Calculated properties

r²SCAN predicts that Hf2N2O [No. 1] has a density of 10.49 g/cm³, an energy above competing phases of -3 meV/atom and a cohesive energy of 7.50 eV/atom. r²SCAN predicts that cubic HfO2 [Fm-3m] has an electrons' distance to the next band at their edge of 1.76 eV, a holes' least distance to the next band, among the states near their edge of 1.44 eV, a hole mass in the lightest direction of 0.73 mₑ, a hole mass in the heaviest direction of 0.73 mₑ, a distance from the holes' edge to the other spin's of 0.00 eV and a holes' distance to the next band at their edge of 1.63 eV.